DFT results

Calculations on orthorhombic WHfO4 (Cmmm, orthorhombic) with DFT (PBEsol) yield a Debye temperature derived from elastic moduli of 417.2 K.
Calculations on a rhombohedral AlCuLi2As2(11-20) slab (R3m, rhombohedral) (film 8.3 angstroms in thickness) with DFT (PBEsol) yield a surface energy of 0.55 J/m2.
With r²SCAN+rVV10, we obtain for α-Bi2O3 (P21/c) a calculated band gap of 2.64 eV. When Bi2O3 (P21/c) is measured, the band gap is 2.8 eV (approximate).
With DFT (PBE), we obtain for an orthorhombic ordered PdSn0.5Ge0.5(100) slab (Pmn21, orthorhombic) (film 7.1 angstroms in thickness) (remark: doubtful: it includes the strain energy of another functional's geometry) a surface energy of 1.04 J/m2.
With SCAN, we obtain for a C54 titanium disilicide(010) slab (Fddd, orthorhombic) (film 10.2 angstroms in thickness) a D(E) averaged from about 0.2 eV below to about 0.2 eV above E_F of 0.524 states/eV per atom.
With DFT (PBEsol), we obtain for a freestanding sheet of monoclinic HfSSe (Cm, monoclinic) (thickness 1 layer) an ionization potential of 5.85 eV.
Calculations on the (110) surface of Na2S (Fm-3m) (15.8 Å film) with DFT (PBEsol) yield a calculated smallest valence-to-conduction band gap at the same k-point of 2.457 eV.
With HSE06 hybrid DFT, we obtain for tetragonal Mg4K4SbAs3 (I4mm, tetragonal) a calculated band gap of 1.96 eV.
Calculations on the (0001) surface of 4H-Cu (P63/mmc) (10.3 Å film) with DFT (PBEsol) yield an average distance from each atom to its closest neighbor of 2.512 Å, a slab thickness between the outermost nuclei of 8.198 Å and a shortest interatomic distance of 2.511 Å.
With PET-MAD-S 1.6 (machine-learned potential), we obtain for Mo3Al (Immm) a formation energy of -0.15 eV/atom.
Calculations on orthorhombic BiTl2AsCl8 (Immm, orthorhombic) with DFT-LDA (remark: doubtful: it includes the strain energy of another functional's geometry) yield an energy relative to the composition-weighted average of TlBiCl4 and TlAsCl4 in their Cmmm forms of -1.220 meV/atom.
Calculations on monoclinic Ga2Te2ClI (P2/m, monoclinic) with PBE+D3(BJ) (remark: without LO-TO splitting) yield a highest Γ-point phonon frequency of 354 cm⁻¹.
Calculations on monoclinic ordered Hf0.5Ti0.5O2 (Pc, monoclinic) with GLLB-SC yield a calculated band gap of 4.64 eV. Measurements on Hf0.5Ti0.5O2 (orthorhombic, Pbcn) find an optical gap of 3.42 eV (film, as deposited, indirect allowed transition, XPS Hf:Ti 0.48:0.52, optical absorption).
With DFT (PBE), we obtain for a (001) slab of low cristobalite (silica) (film 8.6 angstroms in thickness) (remark: doubtful: it includes the strain energy of another functional's geometry) a surface energy of 2.09 J/m2. In the lab, SiO2 (amorphous) shows a mean surface energy of 0.26 J/m² (siloxane (Si-O-Si) surface).
With PBEsol+U, we obtain for V substituting for W in SrWO4 (I41/amd) (12.5% V) a calculated width of the largest electronic gap close to E_F of 3.948 eV and a calculated gap between the highest occupied and lowest unoccupied levels of 0.155 eV.
Calculations on an orthorhombic ordered Si0.5Ge0.5(001) slab (Pmma, orthorhombic) (11.2 Å slab, dangling bonds saturated with H) with vdW-DF2 (remark: doubtful: it includes the strain energy of another functional's geometry) yield a surface energy referenced to the bulk and molecular H2 of 0.581 J/m2.
With DFT (PBE), we obtain for monoclinic Ni2PdCo (C2/m, monoclinic) a formation energy of 0.05 eV/atom.
With r2SCAN meta-GGA, we obtain for a W_In center in corundum-type indium oxide (R-3c, rhombohedral) (1/12 substitution) a unit-cell parameter a of 5.568 Å, a c of 14.66 Å, an average distance from the impurity site to the 6 nearest atoms of 1.989 Å and a relative change in mean atomic volume of 2.274 %.
Calculations on a monoclinic Cd2As3I(001) slab (C2/c, monoclinic) (film 11.7 angstroms in thickness) with DFT (PBEsol) yield an ionization potential of 4.86 eV.
With DFT (PBE), we obtain for a V_Ni (q = 0) center in tetragonal Al2NiRu (P4/mmm, tetragonal) (32-atom cell, chemical potentials of the pure elements) a ΔE_f of 1.39 eV.
With DFT (PBE), we obtain for a γ-CuTi(001) slab (film 5.8 angstroms in thickness) a work function of 4.17 eV.
Calculations on wurtzite CdSe (P63mc) with DFT (PBE) yield a unit-cell parameter a of 4.383 Å, a c of 7.153 Å, a density ρ of 5.340 g cm⁻³, an average distance from each atom to its closest neighbor of 2.682 Å and a Se–neighbour distance averaged over the 4 closest atoms of 2.684 Å. In experiments on it, a = 4.299, c = 7.015 Å (300 K) and the density is 5.66 g/cm³ (cadmoselite, wurtzite type, X-ray density).
Calculations on rhombohedral RuMgN2 (R3m, rhombohedral) with DFT (PBE) yield a D(E) averaged from about 0.4 eV below to about 0.4 eV above E_F of 0.603 states/eV per atom.
With DFT (PBE), we obtain for a Co_Ni center (site 1 of 2) in monoclinic ordered NiGe0.5Si0.5 (P21/m, monoclinic) (x_Co = 25%) a D(E) averaged from about 0.4 eV below to about 0.4 eV above E_F of 0.310 states/eV per atom.